Q: What does RPBE//rev-vdW-DF2 give for O loss from CO₂* to give CO* and O* on the Si-terminated (112) facet of tetragonal-phase MoSi₂ already covered by 12.1 O adatoms per nm² (surface cell area 1.24 nm²) (remark: the surface itself rearranges; the layer rearranges into a higher form than its reference, and a lower one may exist; the layer has a lower arrangement that the search missed; the barrier may be too high, as the path starts above the reactants' lowest state; may include a further rebuilding of the surface; the reactant is unbound in this method, so this means little)?
A: The activation energy from the adsorbed reactant is 0.87 eV.

Q: What does G0W0@ωB97X-D3(BJ)//ωB97X-D3(BJ) give for gaseous GeMe3(Me-amd) (name: (N,N'-dimethylacetamidinato)trimethylgermane)?
A: The negative of the energy of occupied level 13 relative to vacuum, counted from the highest, degenerate levels grouped is 15.6 eV, the negative of the energy of occupied level 14 relative to vacuum, counted from the highest, degenerate levels grouped is 16.0 eV, the negative of the energy of occupied level 15 relative to vacuum, counted from the highest, degenerate levels grouped is 16.3 eV and the negative of the energy of occupied level 16 relative to vacuum, counted from the highest, degenerate levels grouped is 17.8 eV.

Q: What does r²SCAN+rVV10 give for a near-interface Ge dangling bond with two Si and one Ge back-bonds at SiO₂ on strain-relaxed Si₀.₇₅Ge₀.₂₅(001) (1.4 Å into the Si0.75Ge0.25 from interface 1, total charge 0, reaction: Ge• + H2O → Ge-OH + H) (remark: one path at one site in one model; the released atom ends up bonded, not free; the products have a lower arrangement; not checked against measurements)?
A: The reaction energy, ΔE is 0.80 eV.

Q: What does r²SCAN give for substitutional In on the Si site at the C core of the vacancy Frank partial in SiC in No. 186 (4H, 1/4[0001] Burgers vector, ⟨11-20⟩ line, (0001) fault, lowest core configuration found, one defect per 12.3 Å of dislocation line) (remark: this method missed its lab check in Si)?
A: The segregation energy to the dislocation with EF at VBM + 0.57 eV, sign chosen so that positive means attraction is 2.77 eV and the segregation energy to the dislocation with EF at VBM + 1.74 eV, sign chosen so that positive means attraction is 1.78 eV.

Task: estimate the DD-r²SCAN + one-dimensional multiphonon theory with HSE06 coupling result for the Mn_{In} defect in bixbyite In₂O₃ (at the In site with 6 O neighbors (average distance 2.18 Å), spin moment 3 μB in the +1 charge state and 4 μB in the 0 charge state, with the 0 charge state in a metastable structure) (remark: the host also self-traps holes; from an extrapolated curve; such values missed their lab check badly, and real capture can be far faster).
Answer: direct MPE hole capture cross section at room temperature (initial charge 0) 1.8e-18 cm²

Q: What does r²SCAN give for Ru substituting for Al at the coincidence interface of Al-terminated θ-CuAl2(001) with O-terminated α-quartz SiO2(0001) (substituting for Al 1.8 Å from the interface plane, one solute atom per 1.08 nm², matched at 3:5 surface cells, rotated by 15°, SiO2 strained by 3.5% and -0.4%) (remark: not checked against measurements; an idealized interface, with no sites tried inside the SiO2; the partner has distorted; a lower, rearranged form isn't counted; may depend strongly on the coverage; the solute relaxes over 1 Å off that site)?
A: The E_seg relative to a substitutional site in bulk CuAl₂ (negative if bound) is -0.47 eV.

Task: estimate the r²SCAN result for substitutional Y on the W site in amorphous W₆₄B₂₀N₁₆ (unweighted average over sites) (remark: a learned potential made the glass).
Answer: QTAIM charge of Y 1.55 e, Bader volume of Y 12.4 Å³, magnetic moment of Y 0 μ_B and nearest-neighbor distance of Y 2.25 Å

Q: What does r²SCAN give for an O atom (bonded to 1 In and 3 Zn; 3.81 Å from the defect) at interstitial H (charge +1; as a hydroxyl; nearest metals In at 2.6 Å, Zn at 2.7 Å, In at 2.7 Å, Ga at 2.7 Å and In at 3.0 Å) in amorphous phase of In-Ga-Zn-O with 2:1:2 cation stoichiometry (remark: such values missed their lab check; a learned potential made the glass)?
A: The ¹⁷O NMR quadrupolar coupling parameter C_Q is -1.81 MHz and the EFG tensor asymmetry is 0.68.

Q: What does B2GP-PLYP-D3(BJ)//ωB97X-D3(BJ) give for gaseous CoCp(CO)(NCMe) (name: (acetonitrile)(carbonyl)(cyclopentadienyl)cobalt) (remark: a ground state's spin is unsure)?
A: The singlet–triplet electronic energy gap (ET − ES) is 1.49 eV.

Task: estimate the TASK on r²SCAN geometries result for AlSb (F-43m) with Zn on 3.12% of the Al sites (5.4×10²⁰ cm⁻³) (periodic array of neutral dopants, at the undoped r2SCAN+rVV10 lattice, no spin-orbit coupling) (remark: not checked against measurements).
Answer: ratio of doped to pristine band group velocity at the Fermi level, with supercell folding corrected for 0.99, Bloch character of the unfolded band at the Fermi energy 91 %, proportion of the band's wavefunction weight on Zn sites at E = EF 2.2 % and projected weight of the undoped band on the atom to be replaced, at the Fermi surface 0.4 %

Task: estimate the rev-vdW-DF2 result for the reaction MoHCp2* → MoH(Cp)* + (Cp)* on Mo(111) (remark: this method missed its lab check; an adsorbate's ring lies on the surface, and has nearly left its metal).
Answer: activation energy from the adsorbed reactant 0.34 eV

Task: estimate the HSE06 on r²SCAN geometries result for 4H-SiC (P63mc) doped with 7.6×10²⁰ cm⁻³ Bi (1.56% of the C sublattice) (periodically repeated neutral dopants, h site coordinated by 4 Si, r2SCAN lattice constants of the pristine host, site symmetry 3m, no SOC) (remark: not checked against measurements; another form is close in energy, and other methods may prefer it; the Fermi level is uncertain).
Answer: Fermi energy EF above the conduction-band minimum (CBM) 0.297 eV

Task: estimate the r²SCAN+rVV10//rev-vdW-DF2 result for CO-precovered Rh(211) (7.5 CO per nm²) with adsorbed RhCl(CO)₂ (surface cell area 1.07 nm²) (remark: the same calculation in rev-vdW-DF2 missed its lab check on clean surfaces; an adsorbed state may be short-lived; it may split as it lands; the slab's lower magnetic state isn't used).
Answer: change in E_ads with respect to the pristine surface (positive = less strongly bound) 0.93 eV

Task: estimate the DD-PBE0 on HSE06 geometries result for the Hᵢ–Y_{Hf} center in HfZrO₄ (hafnium zirconium oxide) in No. 7 (polar orthorhombic phase, alternating Hf/Zr (001) layers, charge state -1, S = 1/2, approximately C1 symmetry) (remark: this charge is never the stable one).
Answer: sum of H atomic spin populations 0.23 electrons, sum of Hf atomic spin populations 0.06 electrons, sum of O atomic spin populations 0.27 electrons, sum of Y atomic spin populations 0.02 electrons and sum of Zr atomic spin populations 0.42 electrons

Q: What does r²SCAN+rVV10 give for a regular Ga-O bond near the interface of SiO2 on the polar faces of GaN (0.0 Å into the GaN from interface 1, the Ga face, (0001), of GaN against SiO2, total charge 0, reaction: among the atoms of Ga-O + HF, a step that breaks Ga-O, Ga-F and O-H and forms Ga-F, Ga-O and O-H) (remark: one path at one site in one model; a more direct path may be much lower; may include a change elsewhere in the stack; not checked against measurements)?
A: The forward barrier height is 0.46 eV and the activation energy of the reverse reaction is 1.11 eV.

Task: estimate the HSE result for the Kᵢ defect in B20 RuSi (remark: an unsure finite-size correction; the carriers may be the host's own; a lower state may be missing; the guest may have taken a host atom's site; spin-orbit coupling matters here, and is left out; this method missed its lab check).
Answer: (1+/0) defect level above the top of the valence band 0.27 eV and (1+/0) defect level below the bottom of the conduction band 0.48 eV

Q: What does r²SCAN on r²SCAN+rVV10 geometries give for the adsorbed product of the step Si-H* + Sb(OEt)3 → Si-Sb(OEt)2* + EtOH on H–Si(100)(2×1) with one Si–H bond per dimer atom (areal coverage of 0.85 per square nanometer) (remark: the product may have lower forms)?
A: The change in the vacuum energy level from the adsorbate-free to the adsorbate-covered surface is -0.19 eV.

Q: What does r²SCAN give for Se on O's site in beta-Ga2O3 in C2/m (charge +2, on the O site with 3 Ga at 1.84 to 1.94 Å) (remark: such values missed their lab check)?
A: The O 1s binding energy shift relative to defect-free bulk in the initial-state approximation (single atom 1.9 Å from the defect centre) is 2.55 eV, the O 1s binding energy shift relative to defect-free bulk in the initial-state approximation (single atom 2.8 Å from the defect centre) is 0.56 eV, the oxygen 1s initial-state core-level shift (CLS) in binding energy with respect to the pristine crystal, for the one atom with the lower value among 2 inequivalent types 2.9 Å from the center of the defect is 0.69 eV, the O 1s BE shift vs. defect-free bulk in the initial-state approximation (single atom 2.9 Å from the defect centre, higher-valued of 2 environments at this distance) is 0.81 eV, the oxygen 1s initial-state core-level shift (CLS) in binding energy with respect to the pristine crystal, for the one atom with the lower value among 2 inequivalent types 3.0 Å from the center of the defect is 0.53 eV and the O 1s BE shift vs. defect-free bulk in the initial-state approximation (single atom 3.0 Å from the defect centre, higher-valued of 2 environments at this distance) is 0.67 eV.

Q: What does DD-r²SCAN give for the Mg_{B}–Mg_{B} center in c-BN (most stable geometry for each charge state) (remark: not checked against measurements)?
A: The ΔV_rel (q = -1, EF = EV) is 20.1 Å³, the Ω_rel for q = -1 with EF at the conduction-band minimum is 19.5 Å³, the minimum dE_f/dε over defect orientations for biaxial tensile strain in the (001) plane, q = -1, EF at the VBM is -850 meV/%, the (dE_f/dε_∥)_max over orientations, (001) biaxial strain, tension positive, q = -1, EF = E_VBM is -721 meV/%, the dE_f/dε for uniaxial stress ∥ [110] (ε > 0 in tension, q = -1, EF = E_VBM, min. over orientations) is -473 meV/% and the max. dE_f/dε over orientations (uniaxial stress ∥ [110], tensile ε > 0, q = -1, EF = E_VBM) is -255 meV/%.

Task: estimate the DD-r²SCAN result for Fe on Ge's site in rutile GeO2 in P42/mnm (in its lowest form at each charge) (remark: not checked against measurements).
Answer: (1+/0) defect level above the top of the valence band 0.69 eV, pressure coefficient of the (+1/0) charge transition level with respect to the valence band edge -7 meV/GPa and pressure coefficient of the (+1/0) transition level relative to the conduction band, as depth below the CBM 59 meV/GPa

Task: estimate the TASK on r²SCAN geometries result for Si-doped GaAlAs₂ (P-4m2, 3.12% of Al sites substituted, 3.4×10²⁰ cm⁻³) (non-SOC calculation, ordered alloy host at its undoped r2SCAN lattice constants, periodic neutral impurity array) (remark: the same calculation in HSE06 missed its lab check).
Answer: computed ΔEg (undoped host, same electron density, jellium background) -0.008 eV

Q: What does PBEsol on r²SCAN geometries give for the In_{V} defect in VN (vanadium nitride) in No. 187 (remark: not checked against measurements; a structure wasn't relaxed in its final electronic state)?
A: The In impurity formation energy, referenced to bulk In and bulk V is 6.87 eV.

Task: estimate the PBEsol ΔSCF on r²SCAN+rVV10 geometries result for an N atom (bonded to 2 C) of intact adsorbed 1,2,4-triazole on hydroxylated (001) face of anatase-phase TiO₂ bearing 4.7 terminal OH groups per square nanometer (areal coverage of 0.78 per square nanometer) (remark: the real surface's full reconstruction is left out).
Answer: N 1s binding energy (referenced to the vacuum level of the adsorbate-free surface, calibrated to one measured line) 404.71 eV

Q: What does ωB97M-V/SMD//B3LYP-D4 with no outer waters and a literature proton hydration energy give for the aqueous equilibrium [Pb(C2H3O2)(H2O)3]⁺ ⇌ [Pb(C2H3O2)(OH)(H2O)] + H2O + H⁺ (ligand, in any protonation state: acetate) (remark: this method missed its lab check; the method's mean absolute error on like measurements is 4.1 log units)?
A: The pKa value at 25 °C is 6.4 and the ΔG° of reaction at 25 °C is 36.5 kJ mol⁻¹.